First-principles data

Within PBE+D4, rhombohedral ordered Ga0.75Al0.25P0.25As0.75 (R3m) is found to have an orientationally averaged effective hole mass (harmonic average) of 0.139 m₀. Within GGA-PBEsol, orthorhombic LuAlO3 (Imma) is found to have an orientationally averaged effective hole mass (harmonic average) of 1.121 m₀. Within GLLB-SC, NaNCO (R3m) is found to have an orientationally averaged effective hole mass (harmonic average) of 2.631 m₀. tetragonal ordered Ba0.5Ca0.5Hf0.5Ti0.5O3 (I-4) (pressurized to 10 GPa) was studied in LDA, where its orientationally averaged effective hole mass (harmonic average) equals 1.177 m₀. Within GGA-PBEsol, trigonal ordered ZnS0.5Te0.5 (P3m1) (remark: doubtful: the gap is so narrow that the bands may be inverted) is found to have an orientationally averaged effective hole mass (harmonic average) of 0.213 m₀. Within r²SCAN, Ca5ZnO6 (P-6m2) (+3% biaxial strain in the (0001) plane) is found to have an orientationally averaged effective hole mass (harmonic average) of 3.136 m₀, a strain-induced change in total energy of 14.22 meV per atom and a direction-averaged in-plane stress σ_ip (positive for tension) of 4.709 GPa. trigonal ordered MoSe1.5Te0.5 (P3m1) (+0.8% isotropic strain within the (0001) plane) was studied in r2SCAN+rVV10, where its orientationally averaged effective hole mass (harmonic average) equals 1.038 m₀. zinc-blende AlP (F-43m) (under uniaxial strain of +2.4% in the [110] direction) was studied in GGA-PBE, where its orientationally averaged effective hole mass (harmonic average) equals 0.344 m₀, its strain-induced change in total energy equals 4.491 meV per atom and its axial stress under uniaxial loading (tensile positive) equals 2.853 GPa. monoclinic YLaSi2O7 (C2) was studied in GGA-PBE (remark: doubtful), where its orientationally averaged effective hole mass (harmonic average) equals 2.485 m₀. Within TPSS, Pb4SeTe3 (R3m) is found to have an orientationally averaged effective hole mass (harmonic average) of 0.458 m₀. Within GGA-PBE, LaIn2N3 (P-3m1) (remark: doubtful: the gap is so narrow that the bands may be inverted) is found to have an orientationally averaged effective hole mass (harmonic average) of 0.656 m₀. ScYO3 (R3c) (-2.25% uniaxial strain along [0001]) was studied in r²SCAN, where its orientationally averaged effective hole mass (harmonic average) equals 1.399 m₀, its strain-induced change in total energy equals 3.368 meV per atom and its axial stress under uniaxial loading (tensile positive) equals -3.435 GPa. monoclinic ordered Cd0.25Zn0.75Se0.5Te0.5 (Pm) was studied in r2SCAN+D4 (remark: doubtful), where its orientationally averaged effective hole mass (harmonic average) equals 0.482 m₀. tetragonal Pb2ZrSnO6 (P4/mmm) was studied in GGA-PBEsol (remark: doubtful), where its orientationally averaged effective hole mass (harmonic average) equals 0.476 m₀. Within GGA-PBEsol, Sn2GeSiO8 (C2) (+0.75% biaxial strain in the (100) plane) (remark: doubtful) is found to have an orientationally averaged effective hole mass (harmonic average) of 4.517 m₀. Within LDA, tetragonal RbTlF4 (P4/mbm) is found to have an orientationally averaged effective hole mass (harmonic average) of 1.139 m₀. Within GGA-PBEsol, rhombohedral ScLaBiFeO6 (R3) (remark: doubtful) is found to have an orientationally averaged effective hole mass (harmonic average) of 5.411 m₀. Within LDA, orthorhombic ordered Cd0.75Zn0.25Te0.5Se0.5 (Cmm2) (+1% isotropic strain within the (010) plane) (remark: doubtful: the gap is so narrow that the bands may be inverted) is found to have an orientationally averaged effective hole mass (harmonic average) of 0.072 m₀. Within r²SCAN, trigonal YLuAl2O6 (P-3m1) (under uniaxial strain of +1.2% in the [0001] direction) is found to have an orientationally averaged effective hole mass (harmonic average) of 1.290 m₀, a strain-induced change in total energy of 0.873 meV per atom and an axial stress under uniaxial loading (tensile positive) of 2.163 GPa. Within mBJ, tetragonal InAl2F9 (P4/mmm) (pressurized to 3 GPa) is found to have an orientationally averaged effective hole mass (harmonic average) of 3.629 m₀. Within r2SCAN+rVV10, tetragonal ordered Zr0.5Hf0.5O2 (I-4m2) (remark: doubtful) is found to have an orientationally averaged effective hole mass (harmonic average) of 2.313 m₀. Cs2TeSe2 (Cmc21) (-0.8% uniaxial strain along [010]) was studied in PW91, where its orientationally averaged effective hole mass (harmonic average) equals 1.632 m₀. Within WC, ReO3-type AlF3 (+2% isotropic strain within the (001) plane) (remark: doubtful) is found to have an orientationally averaged effective hole mass (harmonic average) of 2.342 m₀. Within GFN1-xTB (tight binding), GeSi2N4 (Cc) (remark: doubtful) is found to have an orientationally averaged effective hole mass (harmonic average) of 2.821 m₀.